Calculated properties

formula	space group	case	theory	remark	result
BaFeO3	Pm-3m	Eu on the Ba site (Eu_Ba), 1 in every 7 substituted	DFT-HSE06	-	N(E) within ~0.4 eV of E_F 0.085 states/eV per atom; electron spin polarization in an energy window around E_F 99.95 %; cell spin magnetic moment 35 μ_B; largest single-site spin moment (m_max) 6.024 μ_B
NiSnSb	R-3m	Bi on the Sb site (Bi_Sb), 1 in every 8 substituted	optB88-vdW	doubtful: it includes the strain energy of another functional's geometry	ΔE_sub 0.1 eV
Ni2CuAl3	P21/m	neutral O interstitial (O_i), supercell size: 24 atoms, reference: pure elements	vdW-DF2	doubtful: it includes the strain energy of another functional's geometry	E_f -0.8 eV
(110) ordered W1.5Mo0.5Cr surface	P4/mmm	4.3-Å-thick slab	DFT-HSE06	-	theoretical band gap 0.0 eV